Calculated properties

We ran DFT (LDA) on a N substitutional on O (3-fold site) in AgO3Pd (Cmmm) (on 1 of 18 sublattice sites) and found that its density of states within about 0.4 eV of the Fermi energy is 0.382 states/eV per atom.
When an Al substitutional on Cr (site 2 of 2) in Cr3Cu2S8Ta (P2/m) (on 1 of 6 sublattice sites) is calculated with PBEsol+DMFT (remark: not the ground state), the maximum PM-phase persistent d-shell moment is 2.983 Bohr magnetons and the largest unscreened (instantaneous) d-shell local moment is 3.236 Bohr magnetons.
We ran DFT-PBEsol on FeCo4Si3 (Cmmm) and found that its crystal density is 7.556 g/cm³, its average nearest-neighbor distance ⟨dNN⟩ is 2.340 angstrom, its unit-cell parameter a is 6.301 angstrom, its unit cell dimension b is 7.255 angstrom, its lattice constant c is 3.613 angstrom and its average distance between Fe and its 8 nearest neighbours is 2.396 angstrom.
We ran DFT-HSE06 on a CGeSiSn(010) slab (Pmm2) (5.6 Å thick film) (remark: doubtful: it includes the strain energy of another functional's geometry) and found that its surface formation energy is 1.3 J m-2.
We ran HSEsol on Ag2CuY3 (P4/mmm) (remark: doubtful) and found that its density of states within about 0.4 eV of the Fermi energy is 0.555 states/eV per atom.
We ran DFT-r2SCAN on a Nb substitutional on Ti in Al5RuTi (P4/mmm) (on 1 of 4 sublattice sites) and found that its substitution energy E_sub is 0.3 eV.
We ran DFT (LDA) on ordered Sn0.5Si1.5GeC (Fmm2) (remark: doubtful: it includes the strain energy of another functional's geometry) and found that its formation energy is 0.4 eV/atom.
We ran DFT-PBEsol on an As substitutional on Ge in cubic antiperovskite Ca3GeO (Pm-3m) (on 1 of 8 sublattice sites) (remark: doubtful) and found that its substitution energy E_sub is -0.7 eV.
We ran HSEsol on the (010) surface of KTlO (C2/m) (3.6 Å film) and found that its calculated direct band gap is 2.534 eV.
We ran DFT (LDA) on AuLaSiZn2 (Imm2) and found that its density of states within about 0.2 eV of the Fermi energy is 0.363 states/eV per atom.
When MgO (P63mc) is calculated with DFT-HSE06, the formation energy is -2.7 eV/atom. When MgO (Fm-3m) is measured, the formation enthalpy is -603 kJ/mol (from combustion enthalpy of the element).
We ran r2SCAN+D3(BJ)-ATM on the (11-20) surface of Ba4N2HBr (R-3m) (10.0 Å film) and found that its surface formation energy is 0.6 J m-2.
When a Cs2H6MnNa(11-20) slab (P-3m1) (9.3 Å thick film) is calculated with LDA+SOC (remark: doubtful: it includes the strain energy of another functional's geometry), the surface formation energy is 0.3 J m-2.
We ran r2SCAN+rVV10 on a BaMg3(0001) slab (P63/mmc) (8.0 Å thick film) and found that its work function Φ is 2.5 eV.
When neutral interstitial Ge in Ge2IrMgSr (I-4m2) (25-atom simulation cell, with respect to the elemental phases) is calculated with PET-OMat-S (machine-learned potential) (remark: doubtful: the cell, or its vacuum, may be too small for this result), the defect formation enthalpy ΔHf is 1.4 eV.
When CoFe9Mn2 (P-6m2) is calculated with DFT-r2SCAN (remark: not the ground state), the density of states within about 0.4 eV of the Fermi energy is 0.965 states/eV per atom, the spin polarization P close to the Fermi level is -69.89 % and the highest spin moment of any atom is 3.611 Bohr magnetons.
We ran DFT-r2SCAN on Y7ScSi8 (C2/m) (close pair) and found that its shortest Sc–Sc distance is 3.417 angstrom.
When Bi3GaHf2 (P-4m2) is calculated with HSEsol, the density of states within about 0.4 eV of the Fermi energy is 0.356 states/eV per atom.
When NiO6PtSr2 (R-3) is calculated with DFT-HSE06, the density of states within about 0.4 eV of the Fermi energy is 0.082 states/eV per atom.
When a Si substitutional on Al (next to 7 Al, 3 Ir and 1 V) in Al8Ir2V (Immm) (on 1 of 32 sublattice sites) is calculated with DFT-r2SCAN, the density of states within about 0.4 eV of the Fermi energy is 0.173 states/eV per atom.
We ran SG4 on a (10-10) film of Al2B6Mg (~14 Å thick ({11-20} of the parent hexagonal lattice), outermost Al replaced by Ga) and found that its density of states within about 0.2 eV of the Fermi energy is 0.176 states/eV per atom.
We ran DFT-PBEsol on Bi substituting for Pd in Pd3In7 (Im-3m) (1 in 12) (remark: doubtful) and found that its substitution energy E_sub is 2.7 eV.
When an As substitutional on Si in Al2SeSi (I-42d) (on 1 of 8 sublattice sites) is calculated with DFT (LDA), the calculated maximum gap around the Fermi energy is 1.082 eV and the calculated energy gap between occupied and unoccupied states is 0.000 eV.
We ran DFT-r2SCAN on a (001) film of BaCuSe2 (thickness t ≈ 9 Å (ordered-cell indices), Te substitution at the outermost Se sites) and found that its work function Φ is 5.4 eV.
When CoGa3Ni2 (P4/mmm) is calculated with DFT-r2SCAN, the density of states within about 0.4 eV of the Fermi energy is 0.498 states/eV per atom.
We ran DFT-r2SCAN on a neutral missing O atom (site 1 of 3) in GeO5SrZr (C2/c) (32-site supercell) and found that its mean radial shift ⟨Δr⟩ of the defect's first neighbours (negative if inward) is -0.024 angstrom and its max. displacement of host atoms is 0.092 angstrom.
We ran r2SCAN+rVV10 on a Cr substitutional on Pt in PtSe2Te2Zr (P-3m1) (on 1 of 4 sublattice sites) and found that its unit-cell parameter a is 3.846 angstrom, its lattice constant c is 12.34 angstrom, its mean dopant-site bond length (CN = 6) is 2.700 angstrom and its relative change in volume per atom is -0.005 %.
We ran DFT-HSE06 on a Mg substitutional on Zn in BaSr2Zn (C2/m) (on 1 of 8 sublattice sites) and found that its density of states within about 0.4 eV of the Fermi energy is 0.885 states/eV per atom.
When a Hg2MgTe3(010) slab (Imm2) (13.8 Å thick film) is calculated with DFT-r2SCAN, the valence band maximum below the vacuum level is 5.5 eV.
We ran DFT-r2SCAN on ordered Zr5Mo0.5W0.5 (P-1) and found that its density of states within about 0.4 eV of the Fermi energy is 1.245 states/eV per atom and its enthalpy of mixing ΔH_mix from the C2/m end members Zr5Mo and Zr5W is -0.081 meV/atom.
When a sheet of IrS4Sn (C2/m) (1-layer) is calculated with r2SCAN+D3(BJ), the average nearest-neighbor distance ⟨dNN⟩ is 2.391 angstrom, the thickness excluding van der Waals radii is 2.768 angstrom, the unit-cell parameter a is 3.567 angstrom and the unit cell dimension b is 6.265 angstrom.
We ran DFT-PBEsol on a Ga substitutional on Mn in GeIn2MnO6 (R3) (on 1 of 4 sublattice sites) (remark: doubtful: the moment doesn't fit the electron count, so bands are partly filled on this k-mesh) and found that its density of states within about 0.4 eV of the Fermi energy is 0.040 states/eV per atom, its spin polarization P close to the Fermi level is -12.25 %, its total spin moment per cell is 14.94 Bohr magnetons and its highest spin moment of any atom is 4.144 Bohr magnetons.